DFT results

1. Si(100)-(2×1), with one Cl on each dimer atom, one impact of a neutral 25 eV Ar atom, incident along the normal, on a line that passes 1.91 Å from Si 1.2 Å below the top and 0.14 Å from Si 2.5 Å below the top, slab at 0 K, at the moment of the greatest force on the projectile: r2SCAN+rVV10 on r2SCAN geometries (remark: not checked against measurements; one trajectory, not a mean) E_pot − E_pot(slab at rest, projectile at ∞) 13.75 eV
2. clean W(100) surface, one impact of a neutral 15 eV He atom, incident along the normal, on a line that passes 1.08 Å from W at the top and 1.44 Å from W 1.5 Å below the top, slab at 0 K, at the moment of the greatest force on the projectile: r2SCAN+rVV10 on r2SCAN geometries (remark: not checked against measurements; one trajectory, not a mean) E_pot − E_pot(slab at rest, projectile at ∞) 11.72 eV
3. bare Pt(111), one impact of a neutral 14.3 eV Xe atom, incident at 45° from the normal, on a line that passes 1.69 Å from Pt at the top and 0.41 Å from Pt at the top, slab at 0 K, at the moment of the greatest force on the projectile: r2SCAN+rVV10 on r2SCAN geometries (remark: not checked against measurements; one trajectory, not a mean) E_pot − E_pot(slab at rest, projectile at ∞) 3.43 eV
4. clean monoclinic HfO2(-111) surface, one impact of a neutral 25 eV Ar atom, incident along the normal, aimed at a point 0.1 Å from the middle of the widest gap between the top atoms, on a line that passes 0.30 Å from O 2.0 Å below the top and 1.78 Å from Hf 1.5 Å below the top, slab at 0 K, at the moment of the greatest force on the projectile: r2SCAN+rVV10 on r2SCAN geometries (remark: not checked against measurements; one trajectory, not a mean) E_pot − E_pot(slab at rest, projectile at ∞) 13.62 eV